{"formula": "Co2LaGeP", "sg": "I4mm", "xc": "DFT-HSE06", "net spin moment [μB per atom]": 0.57}
{"formula": "SnNi4SiO8", "sg": "F-43m", "case": "P = 4 GPa", "xc": "vdW-DF", "net spin moment [μB per atom]": 0.57}
{"formula": "NiCrBaAs2", "sg": "I-4m2", "case": "P = 4 GPa", "xc": "DFT-HSE06", "remark": "doubtful", "net spin moment [μB per atom]": 0.40}
{"formula": "Hg3Mn5S8", "sg": "P3m1", "xc": "DFT-PBEsol", "remark": "not the ground state", "net spin moment [μB per atom]": 1.55}